With r2SCAN+rVV10 with dielectric-dependent hybrid r2SCAN band edges, we obtain for tetragonal CdSiAs2(110) covered by tetragonal MgSiAs2(110) (remark: not checked against measurements) a valence band offset ΔE_v (positive if lower in CdSiAs2) of -0.45 eV and a conduction band offset ΔE_c (positive if lower in CdSiAs2) of -0.02 eV.
With r2SCAN+rVV10 with HSE06 band edges, we obtain for the TiSe2/ZrSe2 monolayer contact (remark: this method failed a lab check: a barrier's change between two contacts, against spectra) a Φ_Bn of 0.52 eV and a Φ_Bp of 0.523 eV.
With r2SCAN with HSE06 band edges, we obtain for a crystalline Pt3Cd/a-HfSiO4 gate stack, with 7 O/nm² at the interface (remark: a learned potential made the glass; doubtful) a Φ_Bp of 2.823 eV.
With r2SCAN+rVV10, we obtain for orthorhombic MoO3(100) deposited on hexagonal SrCuAs(10-10) an ideal work of separation of 1.17 J m-2, a shortest interfacial contact distance of 1.89 Å and an interface dipole barrier of 3.15 eV.
With HSE06 with spin–orbit coupling, we obtain for the AlN–Al0.6875Ga0.3125N heterointerface, coherently strained to (10−10)-oriented AlN a conduction band offset ΔE_c (positive if lower in AlN) of -0.486 eV, a calculated band gap of AlN of 5.635 eV and a calculated band gap of Al0.6875Ga0.3125N of 4.865 eV.
Calculations on ZrSi on Si(001), with segregated Au with r2SCAN with HSE06 band edges (remark: this method failed its lab check) yield a Φ_Bn of 0.58 eV and a Φ_Bp of 0.53 eV.
With r2SCAN+rVV10, we obtain for a film of Sn(100) on TiSi(110) an ideal work of separation of 1.66 J m-2, a min(W_sep, 2γ_metal) of 1.19 J m-2, a wetting angle of 0 ° and an interfacial spacing d of 1.89 Å.
With r2SCAN+rVV10 with HSE06 band edges, we obtain for C2/c Ba2ZnO3(001) on Pbam Ca2SnO4(111) a valence band offset ΔE_v (positive if lower in Ca2SnO4) of 0.39 eV and a conduction band offset ΔE_c (positive if lower in Ca2SnO4) of 0.38 eV.
Calculations on a film of Sc(0001) on MoO2(010) with r2SCAN+rVV10 yield an interfacial spacing d of 0.70 Å.
Calculations on Au on In2AsP(001) with r2SCAN with HSE06 band edges (remark: this method failed a lab check: a barrier's change between two contacts on one III–V crystal; this method failed a lab check: a barrier's change between two nitrides or other such compounds on Si or Ge) yield a Φ_Bn of 0.06 eV and a Φ_Bp of 0.69 eV.
With r2SCAN+rVV10, we obtain for orthorhombic YGe(010) deposited on W(111) (Im-3m) an ideal work of separation of 3.40 J m-2, a shortest interfacial contact distance of 2.58 Å and a ΔΦ (YGe relative to W) of -1.64 eV.
With r2SCAN+rVV10, we obtain for Fm-3m LaSe(100) on R-3 ZnTiO3(0001) a shortest interfacial contact distance of 2.30 Å and an interface dipole barrier of -0.88 eV.